Computed values

At the SevenNet-l3i5 (machine-learned potential) level, trigonal Cr4ZrSe8 (space group P-3m1) shows a lowest ω_opt(Γ) (< 0 if imaginary) of 52.60 cm-1.
At the N12 level, hexagonal RbPbBi (space group P63mc) shows a lowest ω_opt(Γ) (< 0 if imaginary) of 22.04 cm-1.
At the PET-OMat-S (machine-learned potential) level, rhombohedral CdHgSSe (space group R3m) shows a lowest ω_opt(Γ) (< 0 if imaginary) of 23.38 cm-1.
According to PET-MAD-S 1.6 (machine-learned potential), alpha-NbO2 (space group I41/a) (at 1.5 GPa) has a lowest ω_opt(Γ) (< 0 if imaginary) of 56.11 cm-1.
According to SevenNet-l3i5 (machine-learned potential), tetragonal EuCuSBr (space group P4/nmm) has a lowest ω_opt(Γ) (< 0 if imaginary) of -94.38 cm-1.
At the DFT-r2SCAN level, tetragonal Co5Al4Si (space group P4/mmm) shows a lowest ω_opt(Γ) (< 0 if imaginary) of 108.7 cm-1.
According to MACE-MPA-0 (machine-learned potential), tetragonal YScTa2O8 (space group I-4) has a lowest ω_opt(Γ) (< 0 if imaginary) of 58.80 cm-1.
At the PET-OMat-S (machine-learned potential) level, monoclinic Co3Cu7 (space group C2/m) shows a lowest ω_opt(Γ) (< 0 if imaginary) of 101.7 cm-1.
At the PET-MAD-S 1.6 (machine-learned potential) level, rhombohedral Ga6AlN6Sb (space group R3m) shows a lowest ω_opt(Γ) (< 0 if imaginary) of 32.48 cm-1.
According to r2SCAN+D3(BJ), monoclinic C16H6F4N2O2 (space group P21/c) (under an applied pressure of 4 GPa) has a lowest ω_opt(Γ) (< 0 if imaginary) of 58.18 cm-1.
At the SevenNet-l3i5 (machine-learned potential) level, tetragonal La3Mg4Tb (space group P4/mmm) shows a lowest ω_opt(Γ) (< 0 if imaginary) of 39.73 cm-1.
At the rigid-ion Morse (force field) level, tetragonal Ba2TiGeO6 (space group P4/mmm) shows a lowest ω_opt(Γ) (< 0 if imaginary) of 110.1 cm-1.
At the DFT-r2SCAN level, AgInS2 (space group P3m1) (on the lattice of AgInSe2) shows a lowest ω_opt(Γ) (< 0 if imaginary) of 41.10 cm-1.
According to MACE-MPA-0 (machine-learned potential), monoclinic Al5N3As2 (space group Cm) has a lowest ω_opt(Γ) (< 0 if imaginary) of 85.30 cm-1.
According to PET-OMAD-S (machine-learned potential), Sc4SnGeSe2 (space group P2/m) has a lowest ω_opt(Γ) (< 0 if imaginary) of 76.96 cm-1.
According to PET-MAD-S 1.6 (machine-learned potential), monoclinic K2SiS3 (space group C2/m) has a lowest ω_opt(Γ) (< 0 if imaginary) of 38.60 cm-1.
According to MACE-MPA-0 (machine-learned potential), rhombohedral In3ScO6 (space group R-3) has a lowest ω_opt(Γ) (< 0 if imaginary) of 90.23 cm-1.
At the DFT-PBEsol level, cubic BaSrScFeO6 (space group F-43m) (remark: not the ground state) shows a lowest ω_opt(Γ) (< 0 if imaginary) of 86.90 cm-1.
According to MACE-MPA-0 (machine-learned potential), HfTiV2Si4 (space group Pmmm) has a lowest ω_opt(Γ) (< 0 if imaginary) of 44.30 cm-1.
According to DFT-r2SCAN, tetragonal Na2MgH4 (space group I4/mmm) has a lowest ω_opt(Γ) (< 0 if imaginary) of 106.6 cm-1.
At the HSE06+D3 level, SiH8 (space group I-4m2) (at 2 GPa) shows a lowest ω_opt(Γ) (< 0 if imaginary) of 102.5 cm-1.
At the DFT-HSE06 level, tetragonal Hf2Co (space group I4/mcm) shows a lowest ω_opt(Γ) (< 0 if imaginary) of 72.01 cm-1.
According to MACE-MPA-0 (machine-learned potential), Ba2GaSnAs (space group P21/m) has a lowest ω_opt(Γ) (< 0 if imaginary) of 37.46 cm-1.
At the DFT (LDA) level, tetragonal CsLiZnTe2 (space group I-4m2) shows a lowest ω_opt(Γ) (< 0 if imaginary) of 64.61 cm-1.
At the SevenNet-l3i5 (machine-learned potential) level, hexagonal GdCuIn (space group P-62m) shows a lowest ω_opt(Γ) (< 0 if imaginary) of 67.05 cm-1.
At the HSE06+D3(BJ) level, monoclinic IrSnTe4 (space group P2/m) shows a lowest ω_opt(Γ) (< 0 if imaginary) of 79.17 cm-1.
According to PET-OMAD-S (machine-learned potential), orthorhombic Zr3Ru4Ge4 (space group Immm) has a lowest ω_opt(Γ) (< 0 if imaginary) of 90.63 cm-1.
According to DFT-PBEsol, rhombohedral EuPtAl2 (space group R3m) has a lowest ω_opt(Γ) (< 0 if imaginary) of 84.84 cm-1.
At the DFT-PBEsol level, monoclinic Au8Sn3 (space group C2/m) shows a lowest ω_opt(Γ) (< 0 if imaginary) of 28.37 cm-1.
According to DFT-r2SCAN, a sheet of ZnCl2 has a lowest ω_opt(Γ) (< 0 if imaginary) of 116.7 cm-1.
According to DFT-PBEsol, Ir8Co (space group I4/mmm) has a lowest ω_opt(Γ) (< 0 if imaginary) of 118.6 cm-1.
At the SevenNet-0 (machine-learned potential) level, tetragonal Mg2Ta2Sc (space group I4/mmm) shows a lowest ω_opt(Γ) (< 0 if imaginary) of 43.61 cm-1.